First-principles data

## BaSrAg2Sb2Se6 (space group Pm)
MS1 results
remark: doubtful
hole mass (harmonic mean over directions): 0.934 m_e

## BrF₂HgRb (space group P2₁/m)
DFT (r2SCAN) results
remark: doubtful
hole mass (harmonic mean over directions): 6.538 m_e

## Cd₂HgMgSe₄ (space group I4̄2m)
DFT (LDA) results
hole mass (harmonic mean over directions): 0.178 m_e

## Hg₂Mg₄SSe₅ (space group Cm)
DFT (r2SCAN) results
hole mass (harmonic mean over directions): 0.527 m_e